Calculated properties

compound & symmetry & system & theory & calculated band gap [eV] \\
\hline
Hg2Zn2Se2TeS & R3m & (11-20) surface, 8.6 Å film & DFT (LDA) & 1.01 \\